Compound & Symmetry & System & Theory & Remark & Result \\
\hline
monoclinic HfO$_2$ & P2$_1$/c, no. 14 & La$_{Hf}$, charge +2, spin 3/2, about C1 symmetry, nucleus: O with 2 Hf at 2.05 to 2.22 Å, 1 O at 2.31 Å and 1 La at 2.35 Å, 5.96 Å from the atom with the most spin, mean of 2 alike & HSE06 hybrid DFT & a lower, rearranged state exists & isotropic ¹⁷O hyperfine coupling a -20.2 MHz; axial ¹⁷O hyperfine coupling b (A∥ = a + 2b) -27.2 MHz; quadrupole coupling eQVzz/h of ¹⁷O -8.70 MHz; field-gradient asymmetry η 0.20; net spin on the atom (in its Voronoi cell) 0.506 electrons; net s spin on the atom (in its PAW sphere) 0.011 electrons \\
α-quartz SiO$_2$ & - & P$_{Si}$-V$_{Si}$, charge 0, spin 1/2, about C1 symmetry, nucleus: O with 1 O at 1.33 Å and 1 Si at 1.69 Å, part of the defect, 1.33 Å from the atom with the most spin & PBEsol on HSE06 geometries & - & isotropic ¹⁷O hyperfine coupling a -10.9 MHz; axial ¹⁷O hyperfine coupling b (A∥ = a + 2b) -52.6 MHz; quadrupole coupling eQVzz/h of ¹⁷O -11.8 MHz; net spin on the atom (in its Voronoi cell) 0.298 electrons \\
alpha-Al$_2$O$_3$ & R-3c, no. 167 & N$_{O}$-V$_{Al}$, charge -3, spin 1/2, about C1 symmetry, nucleus: O with 4 Al at 1.84 to 1.99 Å, 2.62 Å from the atom with the most spin & PBEsol on HSE06 geometries & - & isotropic ¹⁷O hyperfine coupling a -13.8 MHz; axial ¹⁷O hyperfine coupling b (A∥ = a + 2b) -8.46 MHz; quadrupole coupling eQVzz/h of ¹⁷O 1.99 MHz; net spin on the atom (in its Voronoi cell) 0.051 electrons \\